DFT results

Q³ α-cristobalite SiO2(101) surface (4.9 SiOH nm⁻²), band of the O-H stretch of hydrogen-bonded OH bonded to Si (one mode per cell) at the reacting site after the step O-H* + Hf(NEt2)4 → O-Hf(NEt2)3* + HNEt2, simulation cell of 1.6 nm² by rev-vdW-DF2 (remark: such values missed their lab check in r2SCAN+rVV10; the product may have lower forms) → harmonic wavenumber 2482 cm-1